We ran hybrid DFT (HSE06) on C22H30CuN4O14S2 (P-1) and found that its theoretical bandgap is 4.09 eV.
When C15H11Br2N3Zn (C2/c) is calculated with hybrid DFT (HSE06), the theoretical bandgap is 3.62 eV.
We ran r2SCAN+U on Cs2Sr2PuO6 (C2/m) and found that its theoretical bandgap is 1.42 eV.
We ran GW (G0W0 from r2SCAN) on SnIrS (P21/c) and found that its theoretical bandgap is 0.63 eV.